VFeSe<sub>3</sub> in P2<sub>1</sub> by r²SCAN+rVV10 shifted to the HSE06 gap => refractive index n (λ → ∞) 3.53, high-frequency dielectric constant 12.6, n at 589 nm 3.99, long-wavelength Δn 0.815, optical anisotropy Δn (589 nm) 0.789, photon energy at which the direct absorption coefficient reaches 1 μm⁻¹ 1.54 eV
NbSrH<sub>5</sub> in Pnnm by r²SCAN shifted to the HSE06 gap => refractive index n (λ → ∞) 4.59, long-wavelength Δn 5.132
tetragonal Au1 Br2 Cs1 F1 in I4/mmm by r²SCAN shifted to the HSE06 gap + SOC => refractive index n (λ → ∞) 5.63, n at 589 nm 1.03
Ca3ZnPu2N6 in C2/m by r²SCAN shifted to the HSE06 gap => refractive index n (λ → ∞) 2.46, high-frequency dielectric constant 6.08, n at 589 nm 2.64, long-wavelength Δn 0.512, optical anisotropy Δn (589 nm) 0.598, photon energy at which the direct absorption coefficient reaches 1 μm⁻¹ 2.60 eV
Cr<sub>3</sub>CuO<sub>8</sub> in C2/m by r²SCAN+U shifted to the HSE06 gap => refractive index n (λ → ∞) 3.10, high-frequency dielectric constant 9.73, n at 589 nm 2.50, long-wavelength Δn 0.867, optical anisotropy Δn (589 nm) 0.304, photon energy at which the direct absorption coefficient reaches 1 μm⁻¹ 0.99 eV
Na4Fe2(PO4)3 in R-3c by r²SCAN+U shifted to the HSE06 gap => refractive index n (λ → ∞) 2.53
CuO<sub>2</sub>F<sub>2</sub> in C2/m by r²SCAN+rVV10 shifted to the HSE06 gap => refractive index n (λ → ∞) 1.51, high-frequency dielectric constant 2.28, n at 589 nm 1.53, long-wavelength Δn 0.198, optical anisotropy Δn (589 nm) 0.206, constringence 39
Na3ZrV2S6 in C2/m by r²SCAN shifted to the HSE06 gap => refractive index n (λ → ∞) 2.72, n at 589 nm 2.63, long-wavelength Δn 0.828, optical anisotropy Δn (589 nm) 0.651, photon energy at which the direct absorption coefficient reaches 1 μm⁻¹ 1.27 eV
NaTeF6 in P312 by r²SCAN shifted to the HSE06 gap => refractive index n (λ → ∞) 1.57, high-frequency dielectric constant 2.48, n at 589 nm 1.30, long-wavelength Δn 0.038, optical anisotropy Δn (589 nm) 0.153, photon energy at which the direct absorption coefficient reaches 1 μm⁻¹ 1.81 eV
TaAmRa<sub>2</sub>O<sub>6</sub> in R-3 by r²SCAN shifted to the HSE06 gap => refractive index n (λ → ∞) 2.03, high-frequency dielectric constant 4.11, n at 589 nm 2.08, long-wavelength Δn 0.002, optical anisotropy Δn (589 nm) 0.006, constringence 21
CeBa<sub>2</sub>KF<sub>8</sub> in I-4m2 by r²SCAN+U shifted to the HSE06 gap => refractive index n (λ → ∞) 1.47, high-frequency dielectric constant 2.15, n at 589 nm 1.47, long-wavelength Δn 0.004, optical anisotropy Δn (589 nm) 0.004, constringence 100
FeLi<sub>2</sub>Cl<sub>4</sub> in Cmmm by r²SCAN+U shifted to the HSE06 gap => refractive index n (λ → ∞) 1.77, high-frequency dielectric constant 3.15, n at 589 nm 1.80, long-wavelength Δn 0.026, optical anisotropy Δn (589 nm) 0.030, constringence 39